Simulation summary

Crystal; Symmetry; Case; Theory; Remark; Result
stannite Ag2ZnSnTe4; -; -; HSE06; -; volume 32.4 Å³ per atom
H1 Na1 Se1; R3m, No. 160; -; LDA; -; volume 17.6 Å³ per atom
NbMo2Si6; C222; -; GGA-PBEsol; -; compression modulus 209 GPa
Al1 Ga1 N3 Sc1; P3m1, No. 156; uniaxial strain ∥ [1-100]: +1%, transverse dimensions constant; PET-OMat-S (machine-learned potential); -; "strain energy Es 1.335 meV/atom; σ_uniaxial (tensile > 0) 4.232 GPa"
Cd6Te5Se; Cm; +2.25% biaxial strain in the (010) plane, other dimensions held; bond-order (force field); -; "strain energy Es 8.896 meV/atom; avg. in-plane stress (+ = tension) 1.845 GPa"
ordered Cs0.5Rb0.5CdAs; P4mm, No. 99; -; PET-MAD-S 1.6 (machine-learned potential); -; compression modulus 21 GPa
As1 Ga3 In3 P5; P3m1, No. 156; -; GGA-PBEsol; -; "elastic stiffness c33 145.2 GPa; elastic stiffness c44 32.46 GPa; ν_VRH 0.275; Vickers hardness (empirical model) 5.663 GPa; polycrystalline P-wave velocity 5.078 km/s; transverse wave speed cT in a polycrystalline solid 2.829 km/s"
Ir1 La2 Mg4 Pd1; Amm2, No. 38; -; HSE12+SOC; -; theoretical band-gap energy 0.00 eV
P1 Sn1 W2; P4mm, No. 99; -; PET-OMAD-S (machine-learned potential); -; lowest zone-centre optic mode frequency (negative when imaginary) 111.4 cm⁻¹
O4 Si1 Ti1; I-4, No. 82; under biaxial strain of +1.5% in the (001) plane; WC; -; theoretical lowest direct band-gap energy E_dir 4.105 eV
BiPTe2S; P2/m; -; HSE06+D3(BJ); doubtful: the gap is so narrow that the bands may be inverted; directional harmonic mean hole mass ⟨1/mh*⟩⁻¹ 0.114 m_e
Co2 Ta3 W1; Fmm2, No. 42; under biaxial strain of -1.5% in the (001) plane; r²SCAN; without LO-TO splitting; highest Γ-point phonon frequency 370 cm⁻¹
Al1 Na1 S2; P-3m1, No. 164; -; GGA-PBEsol; -; "lowest zone-centre optic mode frequency (negative when imaginary) 135.3 cm⁻¹; lattice thermal conductivity at 300 K, averaged over x, y and z 6.839 W m-1 K-1; basal-plane (⊥ c) lattice thermal conductivity at T = 300 K 8.523 W m-1 K-1; lattice thermal conductivity κL along c at 300 K 3.471 W m-1 K-1; directionally averaged lattice thermal conductivity at 300 K without isotope scattering 6.868 W m-1 K-1"
Ag1 Au3; Pmm2, No. 25; -; GGA-PBEsol; -; volume 16.9 Å³ per atom
Al1 As2 B1; P-4m2, No. 115; under biaxial strain of -1.5% in the (001) plane; RS-DDH; -; theoretical band-gap energy 1.04 eV
Ge1 In2 Sn1 Sr3; Imm2, No. 44; -; r²SCAN; -; volume 32.5 Å³ per atom